First-principles data

- a-InGaZnO4 (low density, 4.75 g/cc), O atom (bonded to 1 In and 3 Zn; 3.36 Å from the defect) at an O vacancy (charge 0; the missing O was bonded to 2 In, 1 Ga and 1 Zn; nearest metals Zn at 1.8 Å, Ga at 1.9 Å, In at 2.6 Å, In at 2.6 Å and Ga at 3.3 Å): LAK on r2SCAN geometries (remark: such values missed their lab check; a learned potential made the glass) quadrupole coupling C_Q of ¹⁷O -2.00 MHz